DFT results

We ran DFT-r2SCAN on orthorhombic In2BNAs2 (Imm2, no. 44) and found that its density of states within about 0.2 eV of the Fermi level is 0.141 states/eV per atom.

When tetragonal Zr2CoNiBi2 (P-4m2, no. 115) is calculated with DFT-PBEsol, the density of states within about 0.2 eV of the Fermi level is 0.484 states/eV per atom, the shear modulus (Hill average) is 61.71 GPa, the Young's modulus (Hill average) is 159.2 GPa, the elastic constant C11 is 203.3 GPa, the elastic constant C12 is 104.0 GPa and the elastic constant C13 is 71.72 GPa.

When monoclinic In2ZnSiO4 (C2/m, no. 12) (biaxial ε∥ = +3%, (001) plane) is calculated with WC, the density of states within about 0.2 eV of the Fermi level is 0.045 states/eV per atom.

We ran DFT-r2SCAN on hexagonal Y3Ni2Zn3 (P-62m, no. 189) and found that its density of states within about 0.2 eV of the Fermi level is 0.630 states/eV per atom.

When hexagonal Sc6RuSe2 (P-62m, no. 189) (under 12 GPa) is calculated with r2SCAN+rVV10, the density of states within about 0.2 eV of the Fermi level is 0.821 states/eV per atom.

When orthorhombic Y4CoCuS2 (Amm2, no. 38) (biaxial ε∥ = -1.5%, (001) plane) is calculated with DFT-PBEsol, the density of states within about 0.2 eV of the Fermi level is 0.631 states/eV per atom, the energy relative to the unstrained cell is 6.154 meV/atom and the mean in-plane stress, positive in tension is -3.156 GPa.

We ran MGGAC on orthorhombic W4Ru2CoCu (Amm2, no. 38) and found that its density of states within about 0.2 eV of the Fermi level is 0.615 states/eV per atom.

We ran DFT-HSE06 on tetragonal La2SiO2 (I4/mmm, no. 139) and found that its density of states within about 0.2 eV of the Fermi level is 0.334 states/eV per atom, its shear modulus (Hill average) is 30.83 GPa, its Young's modulus (Hill average) is 78.85 GPa, its elastic constant C11 is 127.9 GPa, its elastic constant C12 is 33.26 GPa and its elastic constant C13 is 30.74 GPa.

When Ni3In (Pm-3m) (+1.8% shear strain between [110] and [001]) is calculated with DFT-r2SCAN, the density of states within about 0.2 eV of the Fermi level is 0.690 states/eV per atom, the mean Fermi velocity is 2.969 10⁵ m/s, the spin polarisation near the Fermi level is -64.11 %, the largest spin moment on one atom is 0.355 μB, the energy relative to the unstrained cell is 1.446 meV/atom and the shear stress is 2.013 GPa.

We ran DFT-PBEsol on orthorhombic La2InTe (Pmmm, no. 47) and found that its density of states within about 0.2 eV of the Fermi level is 0.675 states/eV per atom, its mean Fermi velocity is 3.590 10⁵ m/s and its energy relative to the Cmcm structure is 90.54 meV/atom.

When cubic MnIr2Ga (Fm-3m, no. 225) is calculated with DFT-PBEsol, the density of states within about 0.2 eV of the Fermi level is 0.647 states/eV per atom, the mean Fermi velocity is 2.629 10⁵ m/s, the spin polarisation near the Fermi level is 94.43 %, the shear modulus (Hill average) is 96.10 GPa, the Young's modulus (Hill average) is 256.3 GPa and the elastic constant C11 is 325.1 GPa.

When W2Mo2CrC5 (Amm2) is calculated with DFT-PBEsol, the density of states within about 0.2 eV of the Fermi level is 0.209 states/eV per atom.